rhombohedral iron trifluoride in R-3c, under +3.38% shear between [11-20] and [1-100] by DFT (PBEsol) → average nearest-neighbor distance ⟨dNN⟩ 1.932 Å, shortest F–X distance (X in the first shell) 1.925 Å, d_max from F to its first coordination shell 1.946 Å
beta-BiI in C2/m, +3.6% biaxial strain in the (100) plane, other dimensions held by r²SCAN+D3(BJ) → average nearest-neighbor distance ⟨dNN⟩ 3.105 Å, shortest Bi–X distance (X in the first shell) 3.061 Å, d_max from Bi to its first coordination shell 3.145 Å
GeBi2S2Te2, sheet, +1.5% biaxial strain in its plane by DFT (PBEsol) → average nearest-neighbor distance ⟨dNN⟩ 2.861 Å, z_max − z_min of the atomic positions 10.27 Å, shortest Ge–X distance (X in the first shell) 2.795 Å, d_max from Ge to its first coordination shell 2.795 Å
HfO6RuSr2 in P4/mbm, +2% (001) biaxial strain, out-of-plane dimension fixed by r2SCAN meta-GGA → average nearest-neighbor distance ⟨dNN⟩ 2.154 Å, shortest Ru–X distance (X in the first shell) 2.013 Å, d_max from Ru to its first coordination shell 2.019 Å
GeN8Si2Sn3 in Pm, +1.6% (010) biaxial strain, out-of-plane dimension fixed by DFT (PBE) → average nearest-neighbor distance ⟨dNN⟩ 1.862 Å, shortest Si–X distance (X in the first shell) 1.744 Å, d_max from Si to its first coordination shell 1.855 Å
Al5InN6 in P-3m1, +3.6% shear strain between [1-100] and [0001] by DFT-LDA → average nearest-neighbor distance ⟨dNN⟩ 2.024 Å, shortest N–X distance (X in the first shell) 1.992 Å, d_max from N to its first coordination shell 2.283 Å
O6PbSrTi2 in Pmm2, in the unit cell of PbSrHf2O6 by DFT (PBE) → average nearest-neighbor distance ⟨dNN⟩ 2.049 Å, ⟨d⟩ from the Ti site to its 6 NNs 2.103 Å
2H-indium(III) arsenide, under +0.75% shear between [1-100] and [11-20] by DFT-LDA → average nearest-neighbor distance ⟨dNN⟩ 2.610 Å, shortest As–X distance (X in the first shell) 2.610 Å, d_max from As to its first coordination shell 2.619 Å
InGa2PSb2 in I-4m2, on the lattice of InGa2PAs2 by DFT (PBEsol) → average nearest-neighbor distance ⟨dNN⟩ 2.436 Å, ⟨d⟩ from the Sb site to its 4 NNs 2.566 Å
CGe2Si in Pmm2, uniaxial ε_[010] = +2%, ε⊥ = 0 by DFT (PBE) → average nearest-neighbor distance ⟨dNN⟩ 2.095 Å, shortest Ge–X distance (X in the first shell) 2.159 Å, d_max from Ge to its first coordination shell 2.529 Å
BaVO2S in Pmm2, +2.25% uniaxial strain along [010], other dimensions held by DFT (PBEsol) → average nearest-neighbor distance ⟨dNN⟩ 2.139 Å, shortest S–X distance (X in the first shell) 2.379 Å, d_max from S to its first coordination shell 2.379 Å
ClMn2N in P3m1, in the unit cell of Co2NCl by DFT (PBEsol) → average nearest-neighbor distance ⟨dNN⟩ 1.936 Å, first-shell ⟨d⟩ at the Mn site 1.806 Å
NiPS3 in C2/m, +2.25% shear strain between [100] and [010] by PBE+D3(BJ) → average nearest-neighbor distance ⟨dNN⟩ 2.110 Å, shortest S–X distance (X in the first shell) 2.034 Å, d_max from S to its first coordination shell 2.042 Å
Ga3N2As in Imm2, +4.5% shear strain between [100] and [010] by DFT (PBE) → average nearest-neighbor distance ⟨dNN⟩ 2.061 Å, shortest As–X distance (X in the first shell) 2.381 Å, d_max from As to its first coordination shell 2.431 Å
Cd3Mg2SeTe4 in Cm, in the unit cell of Mg2Zn3SeTe4 by DFT (PBE) → average nearest-neighbor distance ⟨dNN⟩ 2.661 Å, ⟨d⟩ from the Cd site to its 4 NNs 2.717 Å
zirconium orthosilicate in I41md, in the unit cell of GeSiO4 by DFT (PBEsol) → average nearest-neighbor distance ⟨dNN⟩ 1.722 Å, ⟨d⟩ from the Zr site to its 6 NNs 1.961 Å
Nb2WMo in Pmm2, +2% biaxial strain in the (001) plane, other dimensions held by DFT (PBE) → average nearest-neighbor distance ⟨dNN⟩ 2.794 Å, shortest Nb–X distance (X in the first shell) 2.804 Å, d_max from Nb to its first coordination shell 3.319 Å
Al3NPSb in Cm, uniaxial ε_[100] = +1.5%, ε⊥ = 0 by r2SCAN meta-GGA → average nearest-neighbor distance ⟨dNN⟩ 2.128 Å, shortest P–X distance (X in the first shell) 2.359 Å, d_max from P to its first coordination shell 2.433 Å
MgO2Pb in P4mm, in the unit cell of MgSnO2 by PBE+D3(BJ) → average nearest-neighbor distance ⟨dNN⟩ 2.060 Å, ⟨d⟩ from the Pb site to its 4 NNs 2.307 Å
NiPtSi2 in Pmc21, uniaxial ε_[010] = -3.6%, ε⊥ = 0 by DFT (PBEsol) → average nearest-neighbor distance ⟨dNN⟩ 2.286 Å, shortest Ni–X distance (X in the first shell) 2.249 Å, d_max from Ni to its first coordination shell 2.748 Å
HfMo2Si8Ti in Pm, +1.6% (100) biaxial strain, out-of-plane dimension fixed by r2SCAN meta-GGA → average nearest-neighbor distance ⟨dNN⟩ 2.513 Å, shortest Ti–X distance (X in the first shell) 2.607 Å, d_max from Ti to its first coordination shell 2.832 Å
HfZrSe4 in P-3m1, +1.2% shear strain between [1-100] and [11-20] by PBE+D3(BJ) → average nearest-neighbor distance ⟨dNN⟩ 2.671 Å, shortest Zr–X distance (X in the first shell) 2.679 Å, d_max from Zr to its first coordination shell 2.688 Å
NbSe2, sheet by DFT (PBE) → average nearest-neighbor distance ⟨dNN⟩ 2.615 Å, z_max − z_min of the atomic positions 3.356 Å, cell length a 3.474 Å, ⟨d⟩ from the Nb site to its 6 NNs 2.615 Å
VWN in P4/nmm, on the lattice of ZrWN by DFT (PBEsol) → average nearest-neighbor distance ⟨dNN⟩ 2.098 Å, first-shell ⟨d⟩ at the V site 2.068 Å